DFT results

Compound & Space group & Functional & Number of electrons in occupied 5s states per Te atom & Band center ε_5s − E$_{F}$ of occupied Te states [eV] & Number of electrons in occupied 5p states per Te atom & Band center ε_5p − E$_{F}$ of occupied Te states [eV] \\
\hline
La$_{2}$Ge$_{2}$Te & R$\bar{3}$m, rhombohedral & r2SCAN+rVV10 & 1.6 & -11.87 & 4.4 & -3.57 \\